Computed values

Experiment gives ZrSiO4 (phase not stated) a formation enthalpy of -2033.4 kJ/mol (298 K). At the PBE0 level, reidite (ZrSiO4) in I41/a shows a formation enthalpy of -3.22 eV per atom.
According to DFT (r2SCAN), Cs2YbCl4 in I4/mmm has a formation enthalpy of -2.47 eV per atom.
At the DFT (r2SCAN) level, Sr2B2O5 in P-1 shows a formation enthalpy of -3.02 eV per atom.
According to DFT (r2SCAN), Li4CdSn2S7 in Cc has a formation enthalpy of -1.03 eV per atom.
At the DFT (r2SCAN) level, ScTi2Se4 in Cmmm shows a formation enthalpy of -1.48 eV per atom.
At the DFT (r2SCAN) level, LiGdPb6 in P63/mmc shows a formation enthalpy of -0.26 eV per atom.
At the DFT (r2SCAN) level, CaTi6O13 in P-1 shows a formation enthalpy of -3.26 eV per atom.
According to r²SCAN+U+rVV10, Cs2MnPdCl6 in Cmcm has a formation enthalpy of -1.66 eV per atom.
At the DFT (r2SCAN) level, Ba3P2Se8 in C2 shows a formation enthalpy of -1.29 eV per atom.
According to r²SCAN+U, LiV8O16 in P1 has a formation enthalpy of -2.44 eV per atom.
According to DFT (r2SCAN), MgZnTiO4 in Imma has a formation enthalpy of -2.77 eV per atom.
According to DFT (r2SCAN), Li3Fe3Te2O12 in P1 has a formation enthalpy of -1.59 eV per atom.
At the r²SCAN+rVV10 level, Cs2TlTaSe4 in I-42m shows a formation enthalpy of -1.13 eV per atom.
According to DFT (r2SCAN), M'-type ErTaO4 has a formation enthalpy of -3.60 eV per atom.
At the r²SCAN+U level, Mn4Pd9O26 in Pnnm shows a formation enthalpy of -0.93 eV per atom.
At the r²SCAN+U level, NaLiFeO3 in Fdd2 shows a formation enthalpy of -1.74 eV per atom.
Experimentally, LiReO4 (phase not stated) has a formation enthalpy of -1060.4 kJ/mol (298.15 K). At the DFT (r2SCAN) level, LiReO4 in P3121 shows a formation enthalpy of -1.98 eV per atom.
According to r²SCAN+U, CeCoF6 in R-3 has a formation enthalpy of -3.33 eV per atom.
At the DFT (PBE) level, sulvanite Cu3NbSe4 in P-43m shows a formation enthalpy of -0.53 eV per atom.
At the DFT (PBE) level, Ce4BiN2Te in P4mm shows a formation enthalpy of -1.25 eV per atom.
At the DFT (r2SCAN) level, Cu4Mn3O8 in P2/m shows a formation enthalpy of -1.40 eV per atom.
According to r²SCAN+D4, ordered PI0.5Cl3.5 in Cm has a formation enthalpy of -0.67 eV per atom.
At the DFT (PBE) level, RhPS4 in C2/m shows a formation enthalpy of -0.36 eV per atom.
According to DFT (r2SCAN), Li2CuNi2O5 in Cm has a formation enthalpy of -1.38 eV per atom.
According to DFT (r2SCAN), KCoF3 in I4/mcm has a formation enthalpy of -2.60 eV per atom.
According to hybrid DFT (HSE06), LuOI in R-3m has a formation enthalpy of -2.74 eV per atom.
At the DFT (PBE) level, CaEuH4 in P21/m shows a formation enthalpy of -0.57 eV per atom.
According to DFT (r2SCAN), V2GaSn2 in Cmce has a formation enthalpy of -0.12 eV per atom.
According to r²SCAN+rVV10, ScHBr in R-3m has a formation enthalpy of -1.34 eV per atom.
According to DFT (r2SCAN), Pb3Nb4O13 in R3m has a formation enthalpy of -2.48 eV per atom.
At the DFT (r2SCAN) level, CsAgTe in Cmcm shows a formation enthalpy of -0.73 eV per atom.
At the r²SCAN+rVV10 level, LiMg2InSe4 in Pmn21 shows a formation enthalpy of -1.24 eV per atom.